Compound, Symmetry, System, Theory, Surface energy [J/m²]
GdMnAl₄(001) surface, Pmma, -, r2SCAN meta-GGA, 1.1
Zr3P, P42/n, (411) surface, r2SCAN meta-GGA, 1.9